- PbSi3C2Ge2 (Cmm2): GFN1-xTB (tight binding) bulk modulus K 105 GPa
- Bi3SbTe6 (R3m), under biaxial strain of -3% in the (0001) plane: LDA (remark: doubtful: the gap is so narrow that the bands may be crossed or inverted) calculated E_g (direct) 0.265 eV